GGA-PBE run on SnSi3 [R3m], (11-20) facet, H-terminated 6.1 Å slab finished: nucleus-to-nucleus film thickness excluding hydrogen atoms = 4.256 Å, closest contact distance among atoms other than hydrogen = 2.360 Å
GGA-PBEsol run on AuLi3 [Fm-3m], substitutional Ga on the Li site (next to 8 Li), site fraction 1/24 finished: relative variation of the volume per atom = -1.081 %